Calculated properties

Q: What does r2SCAN meta-GGA give for NiAl (space group Pm-3m, #221) (under a constant hydrostatic tension of 2 GPa, in tension along [100], other stresses relaxed, stress and strain counted from the hydrostatic state)?
A: The true tensile stress (at 15% tensile strain) is 8.94 GPa, the true tensile stress (at 17.5% tensile strain) is 10.2 GPa, the true tensile stress (at 20% tensile strain) is 11.3 GPa, the true tensile stress (at 22.5% tensile strain) is 12.4 GPa, the true tensile stress (at 25% tensile strain) is 14.2 GPa and the true tensile stress (at 27.5% tensile strain) is 16.5 GPa.

Q: What does DFT (PBEsol) give for Ru (space group Fm-3m) (in tension along [210], other stresses relaxed) (remark: past the first instability in r2SCAN)?
A: The true tensile stress (at 20% tensile strain) is 36.9 GPa.